{"formula": "Zr3SeTe5", "sg": "P3m1", "case": "+1.6% biaxial strain in the (0001) plane", "xc": "LDA (VWN)", "density of states within about 0.2 eV of the Fermi level [states/eV per atom]": 0.286}